Crystal; Symmetry; Theory; Remark; Result
orthorhombic InCu2Sr2; Immm; r2SCAN; without LO-TO splitting; maximum zone-center phonon frequency (no LO-TO splitting) 135 1/cm
rhombohedral Al2Cd3Se6; R3; r2SCAN; -; mean atomic volume 27.7 Å3/atom